First-principles data

[DFT-r2SCAN] Al4BaO8Sr (Imm2, No. 44): static εr = 10
[HSE06+SOC] MgHgTe2 (R3m), holes: maximum power factor divided by relaxation time at 300 K = 5.3 ×10¹⁰ W/(m K² s), maximum power factor divided by relaxation time at 600 K = 15 ×10¹⁰ W/(m K² s), maximum power factor divided by relaxation time at 900 K = 26 ×10¹⁰ W/(m K² s)
[r²SCAN+SOC] AsLiSe2 (Cc, No. 9), p-type carriers (remark: The undoped crystal's own electrons and holes change the coefficient by 10 μV/K or more up to 10¹⁹ per cm³ at 900 K, and the second set's often at heavier doping and lower temperature too. Those values, of which some even have their sign reversed, hang on the gap, and on giving electrons and holes the same relaxation time. r2SCAN usually makes a gap too narrow. HSE06 gives these bands a gap of 1.21 eV): thermoelectric power at 900 K and a carrier density of 1e+18 cm⁻³ = -71 uV/K, thermoelectric power at 900 K and a carrier density of 1e+19 cm⁻³ = 510 uV/K, thermoelectric power at 900 K and a carrier density of 1e+20 cm⁻³ = 355 uV/K, thermoelectric power at 900 K and a carrier density of 1e+21 cm⁻³ = 175 uV/K
[r²SCAN and HSE06] Yb2Sn2O7 (Fd-3m): maximum polar-mode LO frequency ωLO = 705 1/cm